Computed values

Task: estimate the GGA-PBE result for AlB5P6 (#8).
Answer: average nearest-neighbor distance at the 4-coordinate B site 2.004 Å

Task: estimate the LDA result for In7BP6As2 (#6).
Answer: average nearest-neighbor distance at the 4-coordinate B site 2.167 Å

Q: What does GGA-PBE give for YBAlN3 (#4)?
A: The average nearest-neighbor distance at the 4-coordinate B site is 1.615 Å.

Q: What does GGA-PBE give for In3B3P4As2 (#8)?
A: The average nearest-neighbor distance at the 4-coordinate B site is 2.182 Å.

Q: What does r²SCAN give for YScB4N6 (Cm)?
A: The average nearest-neighbor distance at the 4-coordinate B site is 1.601 Å.